Simulation summary

Formula  Symmetry  System  Method  Result
stannite Cu2CdSiTe4  I-42m  Ga substituting for Cu, 1 in 8  HSE06 hybrid DFT  computed gap between filled and empty levels 0.000 eV; largest spin moment on one atom 0.000 μB
TlHfSe2Cl  P21/m  (100) surface, 8.2 Å film  r2SCAN meta-GGA  surface energy 0.15 J/m²
SSn2Te  Pmc2_1  -  HSE06 hybrid DFT  lattice constant a 4.173 Å; lattice constant b 4.841 Å; lattice constant c 11.80 Å; density 5.532 g/cm³; mean distance to the nearest neighbour 2.693 Å; shortest distance between two atoms 2.584 Å
MgNiO3  R-3  -  DFT (PBEsol)  elastic Debye temperature 693.3 K